Simulation summary

- electron-impact fragmentation of POCl₃ gas into the cation POCl₂⁺ and the atomic anion Cl⁻: r2SCAN-D4//ωB97X-D3(BJ) (remark: not checked against measurements) 0 K thermochemical limit for the reaction 8.97 eV
- the gas-phase ion-pair formation e⁻ + AlMe3(NH3) → AlMe2(NH3)⁺ + CH3⁻ + e⁻: B2GP-PLYP-D3(BJ)//ωB97X-D3(BJ) (remark: not checked against measurements) 0 K thermochemical limit for the reaction 8.50 eV